DFT results

trigonal ZrSnSe2S2 (P3m1), SL with (m, n) = (4, 4); PBE0; theoretical energy band gap: 1.55 eV
tetragonal CsLuScCAs (P4mm), SL with (m, n) = (1, 1); HSEsol; theoretical energy band gap: 1.31 eV